Computed values

Compound	Symmetry	System	Functional	Remark	Result
lacunar spinel Mo4AlS8	F-43m	Ti(Mo) defect, 1 of 8 replaced	hybrid DFT (HSE06)	doubtful	total magnetic moment per cell 2 μ_B; highest spin moment of any atom 0.604 μ_B
Hf2Ir	I4/mcm	-	LAK	-	near-Fermi-level density of states (DOS, window half-width ≈ 0.4 eV) 0.799 states/eV per atom
Ca2SCl2	P-3m1	-	GAM	-	direction-averaged hole mass mh (harmonic mean) 1.127 mₑ
YCo2In	Pmma	Ag(In) defect, 1 of 8 replaced	DFT-PBEsol	doubtful	total magnetic moment per cell 18.13 μ_B